Calculated properties

rhombohedral Mg2NiTi5N8 [R-3m] by r2SCAN -> shear modulus 169 GPa, Young's modulus 411 GPa
triclinic YHfSnN3 [P1] by r²SCAN+rVV10 -> computed band gap 0.0 eV
trigonal Co2Pd6B [P-3m1] by r2SCAN (remark: the magnetic order is undecided) -> net magnetic moment 0.0 μB per atom
rhombohedral KClF6 [R-3] by r2SCAN -> density 2.78 g/cm³, energy above competing phases -38 meV/atom, cohesive energy 2.20 eV/atom
tetragonal Fe2GeO5 [I41/amd] by r²SCAN+U -> bulk modulus 176 GPa
rhombohedral Y3O3TeCl [R3m] by r2SCAN -> net magnetic moment 0.0 μB per atom
orthorhombic Mn3FeV2F12 [Cmm2] by r²SCAN+U -> largest atomic moment 4.26 μB, magnetisation 0.05 T, lead of parallel spins over the best other order -14 meV per magnetic atom
tetragonal ZrO2 [P42/nmc] by HSE06 -> computed band gap 5.7 eV [measured: band gap 5.8 eV (tetragonal)]
trigonal MgNpRuO6 [P-31c] by r2SCAN (remark: the magnetic order is undecided) -> largest atomic moment 1.19 μB, magnetisation 0.00 T
tetragonal Cu2ScGaS4 [I-4] by HSE06 -> computed band gap 2.5 eV
triclinic Hf2Sn4Nb2O13 [P1] by HSE06 -> computed least direct gap 2.58 eV
monoclinic Sr5C2Te [Cm] by r2SCAN -> volume 39 Å³ per atom
orthorhombic SiTe2Se2 [Pca21] by r²SCAN+rVV10 -> formation energy -0.3 eV per atom
cubic ReTc3 [Pm-3n] by PBEsol -> density 13.85 g/cm³, energy above competing phases 124 meV/atom, states at Fermi level 1.43 per eV per atom
post-aragonite SrCO3 by r2SCAN -> net magnetic moment 0.0 μB per atom
orthorhombic ZrGe [Cmcm] by r2SCAN -> formation energy -0.9 eV per atom
tetragonal Rh2RuO6 [P42/mnm] by r2SCAN -> volume 10 Å³ per atom
monoclinic P3N5 [P21/c] by r2SCAN -> density 2.99 g/cm³, cohesive energy 4.66 eV/atom [measured: P3N5 (phase not stated): density 2.77 g/cm³ (crystal or theoretical maximum density)]
MnMoO4 [I41md] by r²SCAN+U -> largest atomic moment 3.48 μB, magnetisation 0.90 T, size of the spin polarisation at Fermi level 100 %, lead of parallel spins over the best other order 24 meV per magnetic atom
triclinic Lu2NiO4 [P-1] by r²SCAN+U -> largest atomic moment 1.66 μB, magnetisation 0.00 T, lead of parallel spins over the best other order -73 meV per magnetic atom
orthorhombic Hf2SiN4 [Pca21] by r²SCAN+rVV10 -> net magnetic moment 0.0 μB per atom
orthorhombic YInW2N6 [Pbcn] by r2SCAN -> density 7.36 g/cm³, energy above competing phases 51 meV/atom, cohesive energy 5.84 eV/atom
cubic Ti7Mn8Al [Pm-3m] by r2SCAN -> bulk modulus 79 GPa
tetragonal BaLaV2O6 [P4/nmm] by HSE06 -> volume 12 Å³ per atom